* Y₆WS₁₂ (#148), biaxially strained by -2.4% in the (0001) plane, cell otherwise fixed: r2SCAN0 calculated bandgap 2.00 eV